Simulation summary

Crystal & Space group & System & Functional & Vacuum work function [eV] \\
\hline
In3Te4 & R-3m & free-standing 2D crystal, 1-layer & PBE+D3(BJ) & 4.92 \\
CoNiGeSi & Pmc21 & (010)-oriented surface, 17.5-Å-thick slab & RPBE & 4.15 \\
LaPd2Ge2 & I4/mmm & (100)-oriented surface, 4.3-Å-thick slab & DFT (PBEsol) & 4.06 \\
TiNbC2 & R-3m & (10-10)-oriented surface, 5.4-Å-thick slab & DFT (r2SCAN) & 4.03 \\